Simulation summary

With PET-MAD-S 1.6 (machine-learned potential), we obtain for trigonal Bi2Hg in P-3m1, no. 164 a min. optical phonon freq. at Γ (imag. as negative) of 50.07 cm-1.